{"compound": "Co₄Ti₄Ge₇", "space_group": "#139", "method": "DFT-r2SCAN", "unscreened plasma energy of free electrons [eV]": 2.18, "least unscreened plasma energy over polarisations [eV]": 1.74, "lowest plasmon [eV]": 20.67, "sunlight absorbed by an opaque piece [%]": 47, "daylight through a 10 nm film [%]": 27, "width of hyperbolic range [eV]": 0.00}